{"compound": "Fe3In2", "space_group": "R-3m", "system": "biaxial ε∥ = +0.5%, (0001) plane", "method": "PET-OMat-S (machine-learned potential)", "volume [Å3/atom]": 16.2}
{"compound": "tetragonal CrB", "space_group": "I4_1/amd", "system": "uniaxial [100] strain of -0.5%", "method": "DFT (PBE)", "average DOS within approximately ±0.2 eV of the Fermi level [states/eV per atom]": 0.511}
{"compound": "NbVN2", "space_group": "P-6", "system": "biaxial ε∥ = +3%, (0001) plane", "method": "DFT (r2SCAN)", "average DOS within approximately ±0.4 eV of the Fermi level [states/eV per atom]": 0.176, "elastic strain energy [meV per atom]": 39.55, "average of the two in-plane principal stresses (tension taken as positive) [GPa]": 20.69}
{"compound": "Ga3PAs2", "space_group": "I-4m2", "method": "DFT-LDA", "calculated minimum direct band gap [eV]": 0.827}